According to HISS, Se at the S position (SeS) (site 2 of 3) in NbW$_{2}$S$_{3}$Te$_{3}$ (Cm) (1 in 9) has a density of states within about 0.4 eV of the Fermi level of 0.234 states/eV per atom. According to HISS, the (100) surface of Cs$_{2}$SbOF$_{5}$ (I4mm) (6.3 Å film) has an electron affinity of 1.6 eV. According to r2SCAN meta-GGA, Al at the Ga position (AlGa) (5-fold site) in Ca$_{2}$AgCu$_{4}$Ga$_{3}$ (C222) (1 in 9) has a density of states within about 0.4 eV of the Fermi level of 0.414 states/eV per atom. At the DFT-LDA level, a neutral Ca vacancy in CaMoSiO5 (C2/c) (32-atom cell) (remark: doubtful: the moment doesn't fit the electron count, so bands are partly filled on this k-mesh) shows a theoretical widest gap near the Fermi level of 2.249 eV and a theoretical gap between filled and empty levels of 0.000 eV. According to GGA-PBEsol, N at the Se position (NSe) in Zr$_{5}$Sb$_{3}$Se (P6$_{3}$/mcm) (1 in 4) has a substitution energy of -1.0 eV. At the r2SCAN meta-GGA level, the (001) surface of Ca2W2N5 (C2/m) (22.8 Å film) shows a surface energy of 0.8 J/m2. At the vdW-DF2 level, Pb at the In position (PbIn) in thortveitite-type In$_{2}$Si$_{2}$O$_{7}$ (1 in 6) shows a net spin moment of the cell of 0.992 μB and a largest spin moment on one atom of 0.246 μB. According to HSE06 hybrid DFT, Y$_{2}$Ni$_{4}$GaGe$_{3}$ (P$\bar{4}$m2) has a density of states within about 0.4 eV of the Fermi level of 0.425 states/eV per atom. At the HSE06 hybrid DFT level, the (11-20) surface of Hf4GeC2P (P-6m2) (8.3 Å film) shows a work function of 3.5 eV. According to rVV10, a 2D sheet of Bi$_{2}$SSeI$_{2}$ (Pm) (3 layers) (remark: doubtful) has an ionization energy of 5.9 eV. According to r2SCAN+rVV10, vanadium at the Cr position in SrCrO$_{4}$ (I4$_{1}$/a) (1 in 4) has a substitution energy of -0.1 eV. According to r2SCAN meta-GGA, MnPd$_{3}$PtZn$_{3}$ (Pmmm) has a Poisson's ratio (Hill average) of 0.330, a longitudinal speed of sound in a polycrystal of 4.703 km/s, a transverse speed of sound in a polycrystal of 2.368 km/s and an elastic Debye temperature of 326.2 K. According to r2SCAN meta-GGA, ZrIrPdAl (F$\bar{4}$3m) has a volume of 16 Å³/atom. At the SOGGA level, the (100) surface of NpNi$_{2}$Ge$_{2}$ (I4/mmm) (8.0 Å film) (remark: not the ground state) shows a work function of 4.0 eV. At the r2SCAN meta-GGA level, the (001) surface of InGa2AlO6 (C2/c) (7.8 Å film) shows a surface energy of 1.5 J/m2. According to GGA-PBEsol, Ga$_{3}$AlP$_{2}$Sb$_{2}$ (R3m) has a lowest optical phonon at the zone centre (negative if imaginary) of 40.70 cm⁻¹. At the r2SCAN meta-GGA level, La$_{2}$Rh$_{4}$CuSn$_{3}$ (P$\bar{4}$m2) shows a lattice constant a of 4.367 Å and a lattice constant c of 10.96 Å. At the HSE06 hybrid DFT level, a neutral Se vacancy defect (VSe) (site 3 of 10) in Nb$_{4}$WSe$_{10}$ (Cm) (45-atom cell, from the pure elements) (remark: doubtful: it includes the strain energy of another functional's geometry) shows a formation energy of 3.8 eV. According to r2SCAN+rVV10, ScHfRuNi (F$\bar{4}$3m) has a density of states within about 0.4 eV of the Fermi level of 0.616 states/eV per atom. According to HSE06 hybrid DFT, the (001) surface of FePd2Ni6 (C2/m) (10.8 Å film) (remark: doubtful: the run may have ended in a false, metastable or unconverged electronic or spin state) has a net magnetic moment of 1.1 μB/atom. At the HSE06 hybrid DFT level, a neutral Ir vacancy defect (VIr) in ScIr$_{2}$In (P4/mmm) (32-atom cell, from the pure elements) (remark: doubtful: it includes the strain energy of another functional's geometry) shows a formation energy of 1.7 eV. According to MACE-MPA-0 (machine-learned potential), CoPt5Cu4 (P4/mmm) has an elastic constant C44 of 98.12 GPa, a Poisson's ratio (Hill average) of 0.328, a longitudinal speed of sound in a polycrystal of 4.275 km/s, a transverse speed of sound in a polycrystal of 2.164 km/s and an elastic Debye temperature of 301.3 K. According to AM05, HfZrNiGeSi (Cm) (remark: doubtful: it includes the strain energy of another functional's geometry) has an energy of mixing from Hf2NiGeSi and Zr2NiGeSi in the C2/m structure of 0.592 meV/atom. According to HISS, the (001) surface of Mn$_{6}$Co$_{5}$Ni (Immm) (6.0 Å film) (remark: doubtful: it includes the strain energy of another functional's geometry) has a surface energy of 0.9 J/m2. According to HSE06 hybrid DFT, Al at the Nb position (AlNb) (6-fold site) in Nb$_{3}$B$_{2}$ (P4/mbm) (1 in 18) has a substitution energy of 2.7 eV. At the HSE06 hybrid DFT level, Mn4VPtC2 (Immm) shows a theoretical band gap of 0.0 eV. At the GGA-PBEsol level, neutral H in an interstitial position (H$_{\mathrm{i}}$) in Ni$_{8}$Si (I4/mmm) (27-atom cell, Ni-rich) shows a formation energy of -0.2 eV. According to HSE03, the (10$\bar{1}$0) surface of MgScPt (P$\bar{6}$2m) (6.1 Å film) has a theoretical band gap of 0.0 eV. At the DFT-LDA level, the (001) surface of C54 TiGe$_{2}$ (Fddd) (8.7 Å film) (remark: doubtful: it includes the strain energy of another functional's geometry) shows a surface energy of 1.9 J/m2. According to HSE06 hybrid DFT, a (100) film of SrMgAg5 (about 7 Å thick, with Au for the outermost Ag) has a work function of 4.1 eV. At the HSE06 hybrid DFT level, the (110) surface of InSnI3 (C2/m) (8.6 Å film) shows an ionization energy of 6.0 eV. At the HSE06 hybrid DFT level, Zr at the Hf position (ZrHf) (site 1 of 2) in CaHf$_{3}$N$_{4}$ (P6$_{3}$/mmc) (16.7% Zr) shows a density of states within about 0.4 eV of the Fermi level of 0.192 states/eV per atom.